Computed values

With DFT (PBEsol), we obtain for F substituting for O (next to 2 Mn and 1 Pd) in a sheet of MnPdO4 (1 in 24) (remark: not the ground state) a total magnetic moment per cell of 17 μ_B and a maximum spin magnetic moment on a single atom of 2.492 μ_B.